formula & case & theory & remark & result \\
\hline
In at the (11-21)[1-100] symmetric tilt grain boundary in hcp Ru & substituting for Ru 1.9 Å from the boundary plane, one solute atom per 0.84 nm² & r2SCAN & this method missed its lab check & solute segregation energy, referenced to a substitutional site in bulk Ru (negative values favour segregation) -0.36 eV \\
Ag at the Ru(0001)/N-terminated WC-type TaN(0001) coincidence interface & Γ = 1/1.01 atoms/nm², 16:13 interface supercell, twisted by 13.9°, TaN lattice strained 2.2% and 2.2% & PBEsol & not checked against measurements; an idealized interface, with no sites tried inside the TaN & segregation energy at the preferred site with respect to the substitutional position in bulk Ru (negative = exothermic) -0.89 eV \\